DFT results

pre-reactive complex for the protonolysis reaction Si(OCH3)3(OH) + H2O → Si(OCH3)2(OH)2 + CH3OH in the gas phase, singlet state by ωB97X-D3(BJ) => interatomic distance R(Si-O) for the bond cleaved during the reaction 1.65 Å, silicon-oxygen bond order from Mayer analysis for the bond that the reaction breaks 1.09, interatomic distance R(H-O) for the bond cleaved during the reaction 0.98 Å, hydrogen-oxygen bond order from Mayer analysis for the bond that the reaction breaks 0.97, d(Si–O) for the bond formed by the reaction 3.41 Å, silicon-oxygen bond order from Mayer analysis for the bond that the reaction forms 0.04